Calculated properties

With r2SCAN+rVV10, we obtain for Cu2MgSiSe4(010) deposited on Ca2AsI(0001) a work of separation of 0.165 J/m², a shortest distance across of 3.45 Å and an interface dipole of 0.264 eV.
Calculations on Cu2ZnGeSe4(001) deposited on HfSe3(001) with r2SCAN+rVV10 yield a work of separation of 0.380 J/m², a shortest distance across of 2.41 Å and an interface dipole of -0.210 eV.
With r2SCAN+rVV10, we obtain for IrSi(101) deposited on TeO3(0001) (remark: this method failed a lab check: work of separation) a work of separation of 4.47 J/m².
With r2SCAN+rVV10, we obtain for Pt(111)/baddeleyite-type ZrO2(−111) (remark: this method failed a lab check: a work of adhesion's change between two substrates) a work of separation of 1.25 J/m², a work of adhesion (at most twice the metal's surface energy) of 1.25 J/m² and a contact angle of 114 degrees.